DFT results

crystal	symmetry	functional	average volume per atom [Å^3/atom]
Ag3PoF	Pm-3m	GGA-PBEsol	19.7